DFT results

r2SCAN+rVV10 run on tellurobismuthite (bismuth(III) telluride), Fe interstitial (Feᵢ) finished: Bader charge of the Fe atom in charge state +3 = 0.77 e, Bader charge of the Fe atom in charge state +2 = 0.79 e, Bader charge of the Fe atom in charge state +1 = 0.58 e
r2SCAN run on HfZrO4 (P21), interstitial Fe, an ordered alloy (remark: this charge state isn't settled) finished: Bader charge of the Fe atom in charge state +2 = 1.16 e, Bader charge of the Fe atom in charge state 0 = 0.62 e